Simulation summary

At the PBEsol on r²SCAN+rVV10 geometries level, a shorted capacitor of polar (Pca21) Hf0.5Zr0.5O2 (001) between Mo(110) electrodes (8 cation planes thick, ordered alloy, bcc Mo strained to fit the film, abrupt single-domain model, polarization counted from cubic fluorite, polarized from bottom to top, with one added H atom in the top electrode, one per 79 Å², neutral cell) (remark: not checked against measurements) shows an uncorrected formation energy of the extra H referenced to H₂ at 0 K of 0.18 eV.